Computed values

## AgPd2Sc3 in P4/mmm
DFT (r2SCAN) results
electrons per atom (filled shells, Sc 3d): 1.8
band centre from the Fermi level (filled shells, Sc 3d): -2.18 eV
electrons per atom (filled shells, Pd 4d): 9.3
band centre from the Fermi level (filled shells, Pd 4d): -3.72 eV
electrons per atom (filled shells, Ag 4d): 9.7
band centre from the Fermi level (filled shells, Ag 4d): -5.33 eV

## In3Pt2PdMg3 in P-62m
DFT (r2SCAN) results
electrons per atom (filled shells, In 5p): 2.5
band centre from the Fermi level (filled shells, In 5p): -3.27 eV

## Ti6TaBi in Amm2
DFT (r2SCAN) results
electrons per atom (filled shells, Bi 6p): 3.8
band centre from the Fermi level (filled shells, Bi 6p): -3.84 eV

## GaInCl3 in P2_1/c
r2SCAN+rVV10 results
electrons per atom (filled shells, Cl 3p): 5.4
band centre from the valence band top (filled shells, Cl 3p): -2.80 eV

## luzonite Ga3AlAs4 in P-43m
DFT (r2SCAN) results
electrons per atom (filled shells, Ga 4s): 1.1
band centre from the valence band top (filled shells, Ga 4s): -6.88 eV
electrons per atom (filled shells, Ga 4p): 1.8
electrons per atom (filled shells, Al 3p): 1.7
electrons per atom (filled shells, As 4s): 1.4
band centre from the valence band top (filled shells, As 4s): -10.93 eV

## CrTlBr3 in Pm-3m
r2SCAN+U+rVV10 results
electrons per atom (filled shells, Tl 6s): 2.0
band centre from the Fermi level (filled shells, Tl 6s): -5.28 eV
electrons per atom (filled shells, Tl 6p): 0.7
electrons per atom (filled shells, Cr 3d): 4.7
band centre from the Fermi level (filled shells, Cr 3d): -2.38 eV
electrons per atom (filled shells, Br 4p): 5.4

## Bi2Eu3Na3Sb in P-62m
r2SCAN+rVV10 results
electrons per atom (filled shells, Eu 5d): 1.3
electrons per atom (filled shells, Eu 4f): 7.0
band centre from the valence band top (filled shells, Eu 4f): -0.18 eV
electrons per atom (filled shells, Bi 6s): 1.6
band centre from the valence band top (filled shells, Bi 6s): -10.61 eV
electrons per atom (filled shells, Bi 6p): 4.0

## TiZrAs2 in P6_3mc
DFT (r2SCAN) results
electrons per atom (filled shells, Zr 4d): 3.1
band centre from the Fermi level (filled shells, Zr 4d): -3.02 eV
electrons per atom (filled shells, Ti 3d): 2.9
band centre from the Fermi level (filled shells, Ti 3d): -2.49 eV
electrons per atom (filled shells, As 4s): 1.5
band centre from the Fermi level (filled shells, As 4s): -11.67 eV